1. gas-phase dissociative ionization e⁻ + AlH(NMe2) → AlH + NMe2⁺ (rearranged) + 2 e⁻: CCSD(T)//ωB97X-D3(BJ) (remark: not checked against measurements) thermochemical threshold energy at 0 K 8.24 eV
2. gas-phase dissociative ionization e⁻ + BH(iPr)2 → B(iPr)2⁺ + H + 2 e⁻: ωB97M-V//ωB97X-D3(BJ) (remark: not checked against measurements) thermochemical threshold energy at 0 K 10.03 eV
3. gas-phase dissociative ionization e⁻ + SeH(NHtBu) → Se(NHtBu)⁺ + H + 2 e⁻: r²SCAN-D4//ωB97X-D3(BJ) (remark: not checked against measurements) thermochemical threshold energy at 0 K 10.38 eV
4. gas-phase dissociative ionization e⁻ + Hf(NMe2)3(O2CH) → Hf(NMe2)2(O2CH) + NMe2⁺ (rearranged) + 2 e⁻: B2GP-PLYP-D3(BJ)//ωB97X-D3(BJ) (remark: not checked against measurements) thermochemical threshold energy at 0 K 10.02 eV
5. the gas-phase dissociative electron attachment e⁻ + HfF4(PH3) → HfF3(PH3) + F⁻: CCSD(T)//ωB97X-D3(BJ) (remark: not checked against measurements) thermochemical threshold energy at 0 K 3.70 eV
6. gas-phase dissociative ionization e⁻ + Y(OH)(OEt)2 → Y(OEt)2 + OH⁺ + 2 e⁻: r²SCAN-D4//ωB97X-D3(BJ) (remark: not checked against measurements) thermochemical threshold energy at 0 K 18.08 eV
7. dissociative electron ionisation of isolated Co(CF3)(CO)4 (products: Co(CF3)(CO)3, CO⁺, 2 e⁻): B2GP-PLYP-D3(BJ)//ωB97X-D3(BJ) (remark: not checked against measurements; a ground state's spin is unsure) thermochemical threshold energy at 0 K 15.86 eV
8. gas-phase dissociative ionization e⁻ + Ta(NEt)Br3 → TaBr3 + NEt⁺ (rearranged) + 2 e⁻: CCSD(T)//ωB97X-D3(BJ) (remark: not checked against measurements; a ground state's spin is unsure) thermochemical threshold energy at 0 K 13.43 eV
9. the gas-phase dissociative ionization e⁻ + ScCl3(NMe3) → ScCl3 + NMe3⁺ + 2 e⁻: PBE0-D3(BJ)//ωB97X-D3(BJ) (remark: not checked against measurements) thermochemical threshold energy at 0 K 9.38 eV
10. the gas-phase ion-pair formation e⁻ + Y(NH2)(NEtMe)2 → Y(NEtMe)2⁺ (rearranged) + NH2⁻ + e⁻: r²SCAN-D4//ωB97X-D3(BJ) (remark: not checked against measurements) thermochemical threshold energy at 0 K 8.26 eV
11. gas-phase dissociative ionization of Mo(CO)5(py) forming the Mo(CO)5⁺ ion and neutral pyridine plus 2 e⁻, py: pyridine: PBE0-D3(BJ)//ωB97X-D3(BJ) (remark: not checked against measurements) thermochemical threshold energy at 0 K 9.71 eV
12. gas-phase dissociative ionization e⁻ + SbCl3(NHMe2) → SbCl2(NHMe2) + Cl⁺ + 2 e⁻: PBE0-D3(BJ)//ωB97X-D3(BJ) (remark: not checked against measurements) thermochemical threshold energy at 0 K 16.46 eV
13. gas-phase ion-pair formation e⁻ + V(OH)(OEt)3 → V(OH)(OEt)2⁺ + OEt⁻ + e⁻: PBE0-D3(BJ)//ωB97X-D3(BJ) (remark: not checked against measurements) thermochemical threshold energy at 0 K 8.59 eV
14. gas-phase dissociative ionization e⁻ + AsMe2(NHtBu) → AsMe(NHtBu) + CH3⁺ + 2 e⁻: r²SCAN-D4//ωB97X-D3(BJ) (remark: not checked against measurements) thermochemical threshold energy at 0 K 12.50 eV
15. gas-phase dissociative ionization e⁻ + MoO2Cl(NMe2) → MoO2Cl + NMe2⁺ (rearranged) + 2 e⁻: ωB97M-V//ωB97X-D3(BJ) (remark: not checked against measurements) thermochemical threshold energy at 0 K 9.30 eV
16. gas-phase ion-pair formation e⁻ + Nb(O)H(OiPr)2 → NbO(OiPr)2⁺ + H⁻ + e⁻: ωB97M-V//ωB97X-D3(BJ) (remark: not checked against measurements) thermochemical threshold energy at 0 K 9.30 eV
17. dissociative electron attachment to gas-phase AsH2(NiPr2) yielding H⁻ and AsH(NiPr2): CCSD(T)//ωB97X-D3(BJ) (remark: not checked against measurements) thermochemical threshold energy at 0 K 2.04 eV
18. the gas-phase dissociative ionization e⁻ + Si(OMe)3(dmp) → Si(OMe)3⁺ + dmp + 2 e⁻, dmp: 3-dimethylaminopropyl: r²SCAN-D4//ωB97X-D3(BJ) (remark: not checked against measurements) thermochemical threshold energy at 0 K 9.87 eV
19. gas-phase dissociative ionization e⁻ + RhCp(CO)(thf) → Rh(CO)(thf) + Cp⁺ + 2 e⁻, thf: tetrahydrofuran: PBE0-D3(BJ)//ωB97X-D3(BJ) (remark: not checked against measurements) thermochemical threshold energy at 0 K 11.07 eV
20. gas-phase dissociative ionization e⁻ + Si(NMe2)2(OEt) → Si(NMe2)(OEt) + NMe2⁺ (rearranged) + 2 e⁻: r²SCAN-D4//ωB97X-D3(BJ) (remark: not checked against measurements) thermochemical threshold energy at 0 K 7.89 eV
21. gas-phase dissociative ionization e⁻ + Ta(NEt)F3 → Ta(NEt)F2 + F⁺ + 2 e⁻: CCSD(T)//ωB97X-D3(BJ) (remark: not checked against measurements) thermochemical threshold energy at 0 K 23.80 eV
22. the gas-phase dissociative ionization e⁻ + Cr(C6H6) → Cr⁺ + C6H6 + 2 e⁻: ωB97M-V//ωB97X-D3(BJ) (remark: not checked against measurements) thermochemical threshold energy at 0 K 6.82 eV
23. gas-phase dissociative electron attachment e⁻ + Nb(SiMe3)Cl4 → Nb(SiMe3)Cl3 + Cl⁻: ωB97M-V//ωB97X-D3(BJ) (remark: not checked against measurements) thermochemical threshold energy at 0 K -0.30 eV
24. dissociative electron attachment to gas-phase WCl5(py) yielding WCl5⁻ and pyridine, py: pyridine: ωB97M-V//ωB97X-D3(BJ) (remark: not checked against measurements) thermochemical threshold energy at 0 K -2.27 eV